formula, symmetry, case, theory, remark, result
CuAl, C2/m, "Al vacancy (V(Al)), cell with β = 125°", r2SCAN + transition-state theory with r2SCAN vibrations, this method missed its lab check on diffusion in compounds; its lowest form is Cu vacancy plus Cu on Al's site, "log10(D_defect,b / cm² s⁻¹) at 300 °C -10.2"
decomposition of chemisorbed or physisorbed HCHO to surface-bound HCO and H on Co/Si-terminated CoSi(100), -, -, rev-vdW-DF2, not checked against measurements, ΔE of reaction with adsorbates at infinite separation 0.14 eV
bare (0001) face of ruthenium, -, "reaction C6H9* + H2O → hexyne + OH* at a full inhibitor layer of 3-hexyne (bound by hexyne → C6H9* + ½ H2; 3.2 per nm²), 1.57 nm² cell, gas at 10 Pa", transition-state theory on rev-vdW-DF2//r2SCAN+rVV10, r2SCAN+rVV10 missed its lab check on layers' densities and losses, "Arrhenius desorption energy E_des of the gaseous product, T = 250 °C 2.38 eV; 250 °C desorption rate constant of the gaseous product, as log10(k/s⁻¹) -3.0"
bixbyite indium oxide, Ia-3, "Fe substituting for In (Fe(In)), charge +1, spin 2, on the In site with 6 O at a mean 2.19 Å, about C2 symmetry, nucleus: O with 1 Fe at 1.87 Å and 3 In at 2.29 to 2.39 Å, 1.87 Å from the atom with the most spin, mean of 2 alike", HSE, -, p-orbital spin population in the atom's PAW sphere -0.029 electrons
gaseous TeBr(NH2), -, name: amidobromotellurium, r2SCAN-D4//ωB97X-D3(BJ), not checked against measurements, vertical ionisation energy (VIE) 8.26 eV; IE_ad 8.11 eV; electron affinity at the fixed neutral geometry 0.42 eV; adiabatic electron affinity (EA_a) 1.64 eV; E(neutral) − E(anion) at the anion's equilibrium geometry 2.58 eV
amorphous HfO2 bearing 6.7 fluorine atoms per square nanometer, -, "reaction F* + aniline → NHPh* + HF, 1.19 nm² cell, gas at 10 Pa", transition-state theory on optB88-vdW//r2SCAN+rVV10, r2SCAN+rVV10 missed its lab check on sticking probabilities; one patch of a glass that a learned potential made; the slab has a lower form, "log kb (base 10, backward reaction, s⁻¹) at 250 °C 6.2; log10 of the probability of reaction per gas-surface collision at 250 °C -13.2"
Cu substituting for Mo at the (211) twin boundary in C11b MoSi2, -, "substituting for Mo 1.6 Å from the boundary plane, one solute atom per 0.85 nm²", r²SCAN, not checked against measurements, E_seg vs. substitutional solute in bulk MoSi2 (E_seg < 0: segregation favored) -1.05 eV
"Si(OSiH3)(SiH3)2-H + OH⁻ (Si-H cleavage in water, Si native oxide cluster model)", -, "3 further explicit waters, etchant at 1 mol/L, associative path", ωB97M-V/C-PCM//B3LYP-D4, this method missed its lab check, "ΔG(separated reactants → reactant complex) at 25 °C 43.1 kJ mol⁻¹; G(adduct intermediate) − G(separated reactants) at 25 °C 3.4 kJ mol⁻¹; ΔG‡ of TS2 measured from the separated reactants at 25 °C (Si–H scission and 2 H transfers) 29.1 kJ mol⁻¹; relative Gibbs energy of the post-reaction complex (25 °C, separated reactants as zero) -93.1 kJ mol⁻¹"
Pca2₁ HfO2 with In on 6.25% and Nb on 6.25% of the cation sites, -, "stress-free, one quasi-random Hf28In2Nb2O64 cell, uniform polarization reversal with the polar and spacer layers swapping roles", r2SCAN+rVV10, -, V‡ per cation site 35.06 Å³; calculated E_gap (at the transition state) 3.96 eV
a-Si3N4 with 4.3 NH2/nm² and 4.3 NH/nm², -, "MoCl5 adsorbed on a full inhibitor layer of CF3C2H4SH (bound by CF3C2H4SH + NH2* → C3H4SF3* + NH3; 3.4 per nm²), 1.16 nm² cell", rev-vdW-DF2//r2SCAN+rVV10, not checked against measurements; one patch of a glass that a learned potential made; the slab has a lower form, "molecular E_ads, negative for exothermic adsorption -0.52 eV"
fcc Ir Σ5 (210)[001] symmetric tilt grain boundary with P segregant, -, "substituting for Ir, 6.05 solute atoms per nm²", PBEsol + Landauer transport, the same calculation in r2SCAN missed its lab check on pure metals' clean boundaries; the solute changed the boundary's structure; may not be converged, "solute contribution to the specific grain boundary resistance 0.367 fΩ m²; specific resistance 0.815 fΩ m²; ⟨R⟩, average electron reflection probability 62.7 %; G/A (Landauer) 0.7701 ×10¹⁵ S/m²"
Ba3Sn5, Cmcm, "r2SCAN structure, axes b < a < c", LAK, -, "product of bulk resistivity and electron mean free path for current along a, with constant mean free path 50.5 ×10⁻¹⁶ Ω m²; resistivity–mean free path product for transport along b, constant-λ approximation 38.4 ×10⁻¹⁶ Ω m²; product of bulk resistivity and electron mean free path for current along c, with constant mean free path 35.7 ×10⁻¹⁶ Ω m²; ρλ product (constant mean free path, from the direction-averaged conductivity) 40.6 ×10⁻¹⁶ Ω m²"
gas-phase reaction SiH(OMe)3 → SiH(OMe)2 + OMe, -, -, a collision-limit estimate on r2SCAN-D4//PBE0-D3(BJ), not checked against measurements, "log10 k∞ (s⁻¹), upper bound, 200 °C -32.7; log10 k∞ (s⁻¹), upper bound, 300 °C -23.6; log10 k∞ (s⁻¹), upper bound, 400 °C -17.2"
"In,Ta co-doped antipolar orthorhombic Pbca ZrO2 with 12.5% In and 12.5% Ta on the cation sites", -, "stress-free, one quasi-random Zr24In4Ta4O64 cell", HSE06 on r2SCAN+rVV10 geometries, not checked against measurements, energy relative to the polar o-phase (Pca2_1) -4.7 meV per formula unit
wurtzite gallium nitride, -, "P substituting for N (P(N)), charge +1, spin 1/2, about C1 symmetry, nucleus: Ga with 3 N at 1.90 to 1.92 Å and 1 P at 2.29 Å, 2.29 Å from the atom with the most spin", HSE, -, ⁶⁹Ga quadrupolar coupling constant CQ 40.5 MHz; asymmetry of the EFG tensor 0.15; integrated spin magnetization in the atom's Voronoi volume 0.053 electrons; s contribution to the site's PAW-sphere spin magnetisation -0.006 electrons; p-orbital spin population in the atom's PAW sphere 0.032 electrons; Nd↑ − Nd↓ in the atom's PAW sphere 0.019 electrons
Ge-Sn bond oxidation in an aqueous medium with H2O2 as the oxidizing agent (GeSn represented by a GeF3-SnH3 cluster), -, "3 further explicit waters, etchant at 1 mol/L, multistep oxidation", r2SCAN-D4/SMD//B3LYP-D4, this method missed its lab check; the vibrations don't confirm a saddle, "ΔG‡(TS1) vs. separated reactants (Sn–O formation, 25 °C) 37.3 kJ mol⁻¹"
amorphous 3:1:2 indium-gallium-zinc oxide, -, "O atom (bonded to 2 In, 1 Ga and 1 Zn; 3.11 Å from the defect) at interstitial H (charge +1; as a hydroxyl; nearest metals Zn at 2.3 Å, Zn at 2.4 Å, In at 2.6 Å, In at 2.6 Å and In at 2.8 Å)", HSE06 on r2SCAN geometries, such values missed their lab check; a learned potential made the glass, ¹⁷O NMR quadrupolar coupling parameter C_Q 3.40 MHz
step in which adsorbed HCOOH and adsorbed O react to give adsorbed HCOO and adsorbed OH on Mo(110), -, -, rev-vdW-DF2, -, "O–H distance in the transition state, breaking bond 1.27 Å; length of the forming H-O bond in the transition state 1.19 Å; absolute value of the transition-state imaginary frequency, frozen slab 1024 cm⁻¹; q_ads(TS), net Bader charge -1.93 e; ZPE(TS) − ZPE(reactant state) -0.12 eV"
aluminum, Fm-3m, "substitutional-interstitial Ti-O pair (Ti on the Al site), 108-site supercell", RPBE on rescaled r2SCAN geometries, "not checked against measurements; takes r2SCAN's k-mesh correction, which is too large for this functional; the interaction reaches far, so further shells and periodic images may matter; only an order of magnitude, with no vibrational entropy", "log₁₀ K_pair at 100 °C (dilute-limit equilibrium ratio of pair concentration to the product of isolated-solute concentrations, all per host atom) 2.4; log₁₀ K_pair at 400 °C (dilute-limit equilibrium ratio of pair concentration to the product of isolated-solute concentrations, all per host atom) 1.8"
titanium disilicide, Fddd, "suspended (001)-oriented film, 1.07 nm in thickness,, with a the shortest axis and c the longest, 5 atomic layers, 300 K, current along [1-10]", RPBE on rescaled r2SCAN geometries, not checked against measurements; functionals differ widely on its moments, ballistic-limit G/W (chemical potential shift Δμ = -0.2 eV) 4.48 G₀/nm; ballistic-limit G/W (chemical potential shift Δμ = -0.1 eV) 4.42 G₀/nm; ballistic-limit G/W (chemical potential shift Δμ = +0.1 eV) 6.74 G₀/nm; ballistic-limit G/W (chemical potential shift Δμ = +0.2 eV) 8.01 G₀/nm
gas-phase reaction AlCl2(NiPr2) → AlHCl2 + iPrN=CMe2, -, -, transition-state theory on r2SCAN-D4//PBE0-D3(BJ), not checked against measurements; the saddle lies below the separated products, "common logarithm of the unimolecular rate coefficient in the high-pressure limit (s⁻¹), 200 °C 1.1; common logarithm of the unimolecular rate coefficient in the high-pressure limit (s⁻¹), 300 °C 3.2; common logarithm of the unimolecular rate coefficient in the high-pressure limit (s⁻¹), 400 °C 4.8"
diamond cubic silicon, -, "complex of Zn on a lattice site and Zn on a lattice site (Zn(Si)–Zn(Si)), charge +1, spin 1/2, about C2h symmetry, nucleus: Si with 4 Si at 2.35 to 2.36 Å, 5.9 Å from the atom with the most spin, mean of 4 alike", r2SCAN on HSE06 geometries, probably depends on the cell's size; sensitive to the k-mesh, integrated spin magnetization in the atom's Voronoi volume 0.007 electrons
OH-terminated amorphous SiO2 (4.1 OH nm⁻²), -, "reaction [C5H12O2Si]H* + RuO4 → [C5H12O2Si]ORuO2(OH)* at a full inhibitor layer of trimethoxy(propyl)silane (bound by Si(nPr)(OMe)3 + H* → SiC5H13O2* + CH4O; 2.8 per nm²), 1.45 nm² cell, gas at 10 Pa", transition-state theory on rev-vdW-DF2//r2SCAN+rVV10, "not checked against measurements; an unconfirmed saddle; one patch of a glass that a learned potential made; the product can fall back, so it assumes a further step that takes 1 s; the slab has a lower form; with estimated vibrations", "log10 of the net rate per site in s⁻¹ at 150 °C, ignoring competing reactions -4.8; log10 of the net rate per site in s⁻¹ at 250 °C, ignoring competing reactions -4.8; log10 of the net rate per site in s⁻¹ at 350 °C, ignoring competing reactions -5.9"
reaction Ni(CH3CH(CH3)NC(CH2)NCH(CH3)CH3)(iPr-amd)* → Ni(iPr-amd)* + CH3CH(CH3)NC(CH2)NCH(CH3)CH3* on Ni/Si-terminated NiSi(111), -, "iPr-amd: N,N'-diisopropylacetamidinate", optB88-vdW//rev-vdW-DF2, this method puts whole depositions too far uphill, ΔE of reaction with adsorbates at infinite separation -1.24 eV
dissociative electron capture by gaseous SnCl(NH2)2 to give Sn(NH2)2⁻ and atomic chlorine, -, -, B2GP-PLYP-D3(BJ)//ωB97X-D3(BJ), not checked against measurements, thermochemical threshold at 0 K 1.94 eV
gaseous Cu(NMe2)2, -, name: bis(dimethylamido)copper, B2GP-PLYP-D3(BJ)//ωB97X-D3(BJ), not checked against measurements; the double hybrid and the other functionals disagree, vertical ionisation energy (VIE) 5.84 eV; electron affinity at the fixed neutral geometry 2.03 eV; adiabatic electron affinity (EA_a) 2.31 eV
defect complex V_O + 2 F near the heterointerface of an amorphous Al2O3 film on amorphous InGaZnO4, -, 2.0 Å into the amorphous Al2O3 from interface 2, r²SCAN, one site in one model; shallow levels aren't counted, stable charge q between the valence and conduction band edges of a-InGaZnO4 0.00 e
"hydroxylated m-ZrO2(-111), bridging OH coverage 4.5 nm⁻²", -, "reaction O-H* + Ru(EtCp)2 → O-Ru(EtCp)* + EtCpH (Ru(EtCp)2 = bis(ethylcyclopentadienyl)ruthenium) at a full inhibitor layer of bis(dimethylamino)dimethylsilane (bound by SiMe2(NMe2)2 + H* → SiC4H12N* + C2H7N; 2.3 per nm²), less one molecule per cell,, 1.33 nm² cell, gas at 10 Pa", transition-state theory on HSE06-D3(BJ)//r2SCAN+rVV10, not checked against measurements; with estimated vibrations, "log10 of the net rate per site in s⁻¹ at 150 °C, ignoring competing reactions -21.4; log10 of the net rate per site in s⁻¹ at 250 °C, ignoring competing reactions -17.1; log10 of the net rate per site in s⁻¹ at 350 °C, ignoring competing reactions -14.6"
"Sc-doped wurtzite GaN with Sc on 41.7% of cation sites, filling adjacent (0001) planes one after another", -, "stress-free, Ga28Sc20N48 cell, uniform polarization reversal through the layered hexagonal structure", r²SCAN, -, half the switched polarization along c 117.5 μC/cm2
magnesium oxide, Fm-3m, "Mn substituting for Mg (Mn(Mg)), charge +2, 3 unpaired electrons", HSE, -, Mn self-force constant (same in all directions) 28.8 eV/Å²
amorphous In-Ga-Zn oxide (In:Ga:Zn = 2:1:2), -, "Zn atom (bonded to 4 O; 3.61 Å from the defect) at interstitial H (charge +1; as a hydroxyl; nearest metals Ga at 2.3 Å, Ga at 2.5 Å, Zn at 2.7 Å, Ga at 3.3 Å and In at 3.3 Å)", HSE06 on r2SCAN geometries, such values missed their lab check; a learned potential made the glass; includes a lasting rearrangement of the glass, zinc-67 quadrupolar coupling C_Q 17.7 MHz
LaF3(0001), -, "ligand transfer F* + In(CH3)3 → CH3* + InF(CH3)2, which hands CH3 to a top La atom (originally bonded to 9 F), 1.33 nm² cell", rev-vdW-DF2//r2SCAN+rVV10, r2SCAN+rVV10 missed its lab check on barriers; no saddle was found, intrinsic activation energy (relative to the adsorbed reactant) 2.40 eV